Calculated properties

formula  space group  case  measured  functional  result
HfSnS4  C2/m  sheet, 1 layer  -  HSE06 hybrid DFT  conduction band minimum below the vacuum level 6.09 eV
(1 1 0)-oriented fcc Ni surface  -  8.6 Å slab  work function 5.04 eV (fcc, single crystal, (110) face, photoemission)  DFT (PBEsol)  vacuum work function 4.69 eV